r²SCAN+D3(BJ) gives HfSn<sub>2</sub>S<sub>2</sub>Se<sub>4</sub> (No. 8) a cell volume per atom of 25.1 Å3/atom.
DFT (PBEsol) predicts that Y<sub>2</sub>PtZnO<sub>6</sub> (No. 148) has a cell volume per atom of 11.8 Å3/atom.